Calculated properties

crystal; symmetry; case; theory; maximum local spin moment [μ_B]
MnSb2Se4; C2/m; -; LDA; 4.560
tetragonal rutile VO2(100); -; 13.7-Å-thick slab; HSE03; 1.057
Fe2TaVO8; Amm2; -; PBE+U; 4.231
TiCrI6; R3; sheet, 1 layer; r2SCAN+rVV10; 3.144